bulk Janus 3R-MoSSe, at a pressure of 2 GPa | PBE+D3(BJ) | cell volume per atom 17.7 Å^3/atom
Mg<sub>2</sub>O<sub>7</sub>Zn<sub>5</sub> (No. 160) | vdW-DF-cx | cell volume per atom 12.0 Å^3/atom
AlGa3N4 (P3m1) | PET-OMat-S (machine-learned potential) | cell volume per atom 11.5 Å^3/atom
W3ReS6Se2 (P3m1) | PBE+D3(BJ) | cell volume per atom 17.8 Å^3/atom